CdMgTe2(11-20) (space group P3m1), 6.9 Å thick layer
functional: HSE06@PBE
E_vac − E_VBM: 6.07 eV

HfSSe (space group P2/m), sheet, 3 layers thick
functional: optB88-vdW
CBM depth below vacuum: 5.42 eV

TaScC2 (space group R-3m)
functional: GGA-PBEsol
enthalpy of formation: -0.75 eV atom⁻¹

InScSe3 (space group P3m1)
functional: DFT-LDA
calculated VBM–CBM gap: 0.71 eV